DFT results

non-polar orthorhombic (Pbcn) HfO2 with Lu on 3.12% of the cation sites and Nb on 3.12% of the cation sites (stress-free, one quasi-random Hf30LuNbO64 cell) was studied in r2SCAN+rVV10, where its effective coordination number (ECN) of Lu equals 5.9, its average length of bonds to Lu equals 2.185 Å, its effective coordination number (ECN) of Hf equals 5.8, its average length of bonds to Hf equals 2.080 Å, its effective coordination number (ECN) of Nb equals 5.6 and its average length of bonds to Nb equals 1.986 Å.
Within r2SCAN+rVV10, antipolar orthorhombic (Pbca) HfO2 with Lu on 12.5% of the cation sites and compensating vacancies on 3.12% of the O sites (stress-free, one quasi-random Hf28Lu4O62 cell) is found to have an effective coordination number (ECN) of Lu of 6.6, an average length of bonds to Lu of 2.242 Å, an effective coordination number (ECN) of Hf of 6.6, an average length of bonds to Hf of 2.125 Å, an effective coordination number (ECN) of O of 3.4 and an average length of bonds to O of 2.134 Å.